Calculated properties

Compound & Case & Theory & Remark & Result \\
\hline
regular near-interface C-C bond in SiO2/polar-face 4H-SiC (model 4) & 1.1 Å into the 4H-SiC from interface 1, the Si face, (0001), of 4H-SiC against SiO2, total charge +1, reaction: among the atoms of C-H-C, a step that breaks C-H and forms C-C and O-H & HSE06 & one path at one site in one model; a more direct path may be much lower; not checked against measurements & E_a,fwd 1.43 eV \\
SiO2 on Si(001) (model 3) & Si dangling bond (backed by three Si, a model of the Pb1 centre) near the interface, 1.0 Å into the Si from interface 1, total charge 0, reaction: Si• + H2 → Si-H + H & LC-ωPBE & one path at one site in one model; the same calculation in HSE06 missed its lab check & E_a,fwd 1.19 eV; backward barrier 0.19 eV; E_FS − E_IS 1.00 eV \\